When a surface Pd atom (bonded to H and 9 Pd; level with the adsorbate-free surface's top heavy atom; one of 2 alike) beside reacted HCl (split into Cl (on Pd) and H (on Pd)) on bare (111)-oriented palladium surface (coverage 0.95 per nm²) is calculated with PBEsol ΔSCF on r2SCAN+rVV10 geometries (remark: other products may be lower), the EB(Pd 3d5/2) (EF = 0, calibrated to one experimental line) is 335.00 eV and the Pd 3d5/2 core-level shift with respect to the substrate line is -0.09 eV.